At the DFT-r2SCAN level, WVSi4(010) in Cmmm, No. 65 (15.6 Å thin film) shows an E_vac − EF of 4.41 eV.
At the PW91 level, CdTi(100) in P4/nmm, No. 129 (8.6 Å thin film) shows an E_vac − EF of 3.84 eV.